We ran DFT-PBEsol on Pb3Sn2Se4Te (R3m) (+4.5% shear strain between [0001] and [1-100]) (remark: without LO-TO splitting) and found that its top zone-centre optical mode is 155 1/cm. When monoclinic Sr2CrNbO6 (#12) (+3% [010] uniaxial strain, lateral dimensions fixed) is calculated with DFT-r2SCAN (remark: not the ground state; without LO-TO splitting), the top zone-centre optical mode is 802 1/cm. We ran DFT-PBEsol on AgCuMgSiTe4 (I-4) (on the lattice of AgCuCdSiTe4) (remark: without LO-TO splitting) and found that its top zone-centre optical mode is 346 1/cm. We ran DFT-HSE06 on monoclinic Cd3Zn3S2Te4 (#8) ((001) plane strained biaxially by +1.5%) (remark: without LO-TO splitting) and found that its top zone-centre optical mode is 268 1/cm. When orthorhombic Sr2Nb2S7 (#36) is calculated with DFT-r2SCAN (remark: without LO-TO splitting), the top zone-centre optical mode is 475 1/cm. When monoclinic InGaBAlP4 (#6) (-3.6% [001] uniaxial strain, lateral dimensions fixed) is calculated with DFT-r2SCAN (remark: without LO-TO splitting), the top zone-centre optical mode is 671 1/cm. When GaAlNAs (Pmn21) is calculated with MACE-MPA-0 (machine-learned potential) (remark: without LO-TO splitting), the top zone-centre optical mode is 528 1/cm. When In4AlPSb4 (R3m) is calculated with DFT-r2SCAN (remark: without LO-TO splitting), the top zone-centre optical mode is 317 1/cm.